First-principles data

| compound | case | functional | remark | result |
|---|---|---|---|---|
| formation of Ti(OH)3(ONH2) and Ti(OH)3(NH2) from NH2OH and Ti(OH)3(NHTi(OH)3) in an aqueous medium | undissociated molecules at 1 mol/L in pure water, no explicit solvent | ωB97M-V/SMD//B3LYP-D4 | checked against only a few measurements | ΔG_rxn at 25 °C -100.0 kJ mol⁻¹; electronic energy change of the reaction -94.5 kJ mol⁻¹ |
| the aqueous reaction H2O + SiH2(OH)(AsH2) → SiH2(OH)2 + AsH3 | undissociated molecules at 1 mol/L in pure water, no explicit solvent | ωB97M-V/SMD//B3LYP-D4 | checked against only a few measurements | ΔG_rxn at 25 °C -82.7 kJ mol⁻¹; electronic energy change of the reaction -66.4 kJ mol⁻¹ |
| SiH(NH2)2(SiH3) + H2O → SiH(OH)(NH2)2 + SiH4 (in water) | undissociated molecules at 1 mol/L in pure water, no explicit solvent | DLPNO-CCSD(T)/CBS//B3LYP-D4 plus ωB97M-V/SMD solvation | checked against only a few measurements | ΔG_rxn at 25 °C -120.7 kJ mol⁻¹ |
| the aqueous reaction HCl + Ga(OH)2(SbH2)(H2O) → GaCl(OH)2(H2O) + SbH3 | undissociated molecules at 1 mol/L in pure water, no explicit solvent | DLPNO-CCSD(T)/CBS//B3LYP-D4 plus ωB97M-V/SMD solvation | checked against only a few measurements | ΔG_rxn at 25 °C -60.7 kJ mol⁻¹ |
| H2O2 + Si(OH)(OSiH3)3 → Si(OH)(OOH)(OSiH3)2 + SiH3(OH) (in water) | undissociated molecules at 1 mol/L in pure water, no explicit solvent | LC-ωPBE-D3(BJ)/SMD//B3LYP-D4 | checked against only a few measurements | ΔG_rxn at 25 °C 35.0 kJ mol⁻¹ |
| the aqueous reaction SiH2F(SiH3) + H2O → HF + SiH2(OH)(SiH3) | undissociated molecules at 1 mol/L in pure water, no explicit solvent | ωB97M-V/C-PCM//B3LYP-D4 | checked against only a few measurements | ΔG_rxn at 25 °C 29.2 kJ mol⁻¹ |
| HCl + Si(OH)3(NH2) → NH3 + SiCl(OH)3 (in water) | undissociated molecules at 1 mol/L in pure water, no explicit solvent | DLPNO-CCSD(T)/CBS//B3LYP-D4 plus ωB97M-V/SMD solvation | checked against only a few measurements | ΔG_rxn at 25 °C -34.6 kJ mol⁻¹ |
| aqueous reaction H15FSi10 (SMILES F[Si]12[SiH2][SiH]3[SiH2][SiH]([SiH2][SiH]([SiH2]3)[SiH2]1)[SiH2]2) + H2O2 → H15FOSi10 (SMILES F[Si]12O[SiH2][SiH]3[SiH2][SiH]([SiH2][SiH]([SiH2]3)[SiH2]1)[SiH2]2) + H2O | undissociated molecules at 1 mol/L in pure water, no explicit solvent | DLPNO-CCSD(T)/CBS//B3LYP-D4 plus ωB97M-V/SMD solvation | checked against only a few measurements | ΔG_rxn at 25 °C -505.9 kJ mol⁻¹ |
| the aqueous reaction CH3COOH + SiF(NH2)2(NHSiH3) → SiF(NH2)2(OC(O)(CH3)) + SiH3(NH2) | undissociated molecules at 1 mol/L in pure water, no explicit solvent | ωB97M-V/SMD//B3LYP-D4 | checked against only a few measurements | ΔG_rxn at 25 °C -17.5 kJ mol⁻¹; electronic energy change of the reaction -16.6 kJ mol⁻¹ |
| SiF(GeH3)3 + H2O → SiF(OH)(GeH3)2 + GeH4 (in water) | undissociated molecules at 1 mol/L in pure water, no explicit solvent | r2SCAN-D4/SMD//B3LYP-D4 | checked against only a few measurements | ΔG_rxn at 25 °C -83.8 kJ mol⁻¹ |
| the aqueous reaction H3PO4 + Si(OH)(OSiH3)3 → H2O + Si(OSiH3)3(OP(O)(OH)2) | undissociated molecules at 1 mol/L in pure water, no explicit solvent | ωB97M-V/SMD//B3LYP-D4 | checked against only a few measurements | ΔG_rxn at 25 °C 6.7 kJ mol⁻¹; electronic energy change of the reaction -19.7 kJ mol⁻¹ |
| HF + In(OH)2(OGa(OH)2(H2O))(H2O) = GaF(OH)2(H2O) + In(OH)3(H2O) (aqueous, left to right) | undissociated molecules at 1 mol/L in pure water, no explicit solvent | r2SCAN-D4/SMD//B3LYP-D4 | checked against only a few measurements; the continuum hydrates HF too weakly | ΔG_rxn at 25 °C -3.5 kJ mol⁻¹ |
| formation of Si(OH)4 and Zr(OH)4 from H2O and Zr(OH)3(OSi(OH)3) in an aqueous medium | undissociated molecules at 1 mol/L in pure water, no explicit solvent | PBE0-D3(BJ)/SMD//B3LYP-D4 | checked against only a few measurements | ΔG_rxn at 25 °C 13.3 kJ mol⁻¹ |
| the aqueous reaction HF + SiF3(OGe(OH)3) → SiF4 + Ge(OH)4 | undissociated molecules at 1 mol/L in pure water, no explicit solvent | LC-ωPBE-D3(BJ)/SMD//B3LYP-D4 | checked against only a few measurements; the continuum hydrates HF too weakly | ΔG_rxn at 25 °C -11.6 kJ mol⁻¹ |
| H2O + Si(OH)(GeH3)3 → Si(OH)2(GeH3)2 + GeH4 (in water) | undissociated molecules at 1 mol/L in pure water, no explicit solvent | ωB97M-V/C-PCM//B3LYP-D4 | checked against only a few measurements | ΔG_rxn at 25 °C -90.4 kJ mol⁻¹ |
| H2O + SnH3(SiH3) → SiH3(OH) + SnH4 (in water) | undissociated molecules at 1 mol/L in pure water, no explicit solvent | ωB97M-V/SMD//B3LYP-D4 | checked against only a few measurements | ΔG_rxn at 25 °C -59.1 kJ mol⁻¹; electronic energy change of the reaction -43.3 kJ mol⁻¹ |
| aqueous-phase conversion of H3PO4 and Zr(OH)3(OZr(OH)3) to Zr(OH)3(OP(O)(OH)2) and Zr(OH)4 | undissociated molecules at 1 mol/L in pure water, no explicit solvent | r2SCAN-D4/SMD//B3LYP-D4 | checked against only a few measurements | ΔG_rxn at 25 °C -15.9 kJ mol⁻¹ |
| the aqueous reaction CH3C(O)OOH + GeH(GeH3)3 → CH3COOH + GeH(GeH3)2(OGeH3) | undissociated molecules at 1 mol/L in pure water, no explicit solvent | ωB97M-V/SMD//B3LYP-D4 | checked against only a few measurements | ΔG_rxn at 25 °C -338.7 kJ mol⁻¹; electronic energy change of the reaction -343.2 kJ mol⁻¹ |
| the aqueous reaction SiF2(SiH3)2 + H2O2 → SiF2(OOH)(SiH3) + SiH4 | undissociated molecules at 1 mol/L in pure water, no explicit solvent | LC-ωPBE-D3(BJ)/SMD//B3LYP-D4 | checked against only a few measurements | ΔG_rxn at 25 °C -83.1 kJ mol⁻¹ |
| Si(OH)2(CH3)(NHSiH3)(aq) + H3PO4(aq) → Si(OH)2(CH3)(OP(O)(OH)2)(aq) + SiH3(NH2)(aq) | undissociated molecules at 1 mol/L in pure water, no explicit solvent | DLPNO-CCSD(T)/CBS//B3LYP-D4 plus ωB97M-V/SMD solvation | checked against only a few measurements | ΔG_rxn at 25 °C -37.2 kJ mol⁻¹ |
| the aqueous reaction H2O + GeH(SiH3)3 → H2 + Ge(OH)(SiH3)3 | undissociated molecules at 1 mol/L in pure water, no explicit solvent | ωB97M-V/C-PCM//B3LYP-D4 | checked against only a few measurements | ΔG_rxn at 25 °C 13.3 kJ mol⁻¹ |
| formation of Sn(OH)3(CH3) and Sn(OH)2(CH3)(OOH) from H2O2 and Sn(OH)2(CH3)(OSn(OH)2(CH3)) in an aqueous medium | undissociated molecules at 1 mol/L in pure water, no explicit solvent | ωB97M-V/C-PCM//B3LYP-D4 | checked against only a few measurements | ΔG_rxn at 25 °C 4.4 kJ mol⁻¹ |
| formation of P(O)F(OH)2 and Si(OH)4 from HF and Si(OH)3(OP(O)(OH)2) in an aqueous medium | undissociated molecules at 1 mol/L in pure water, no explicit solvent | r2SCAN-D4/SMD//B3LYP-D4 | checked against only a few measurements; the continuum hydrates HF too weakly | ΔG_rxn at 25 °C -19.7 kJ mol⁻¹ |
| H3PO4(aq) + SiF(OH)2(OSiH3)(aq) → SiF(OH)2(OP(O)(OH)2)(aq) + SiH3(OH)(aq) | undissociated molecules at 1 mol/L in pure water, no explicit solvent | DLPNO-CCSD(T)/CBS//B3LYP-D4 plus ωB97M-V/SMD solvation | checked against only a few measurements | ΔG_rxn at 25 °C 17.7 kJ mol⁻¹ |